Simulation summary

At the GGA-PBEsol level, AlCoIrNi [Pmmm] shows a density of states within about 0.2 eV of the Fermi energy of 1.239 states/eV per atom, an avg. Fermi velocity vF of 2.500 10⁵ m/s, a degree of spin polarisation around EF of -27.20 %, a G_Hill of 88.77 GPa, a Young's modulus (Voigt–Reuss–Hill average) of 234.2 GPa and a largest local magnetic moment (spin contribution) of 1.101 μB.
According to GGA-PBEsol, Cu3 Ge1 S4 [I-42m, No. 121] has a density of states within about 0.2 eV of the Fermi energy of 0.528 states/eV per atom.